Calculated properties

formula; space group; system; method; density of states N(E) averaged over approximately E_F ± 0.4 eV [states/eV per atom]
PtSi8Ti6Zr; Pm, monoclinic; external pressure of 2.5 GPa; PBEsol; 0.504
C7Ta6W; C2/m, monoclinic; -; PBEsol; 0.340
AgAl8Ir2Ni; C222, orthorhombic; -; r²SCAN; 0.399
Al8CoY2; P4/mmm, tetragonal; external pressure of 15 GPa; PBE; 0.289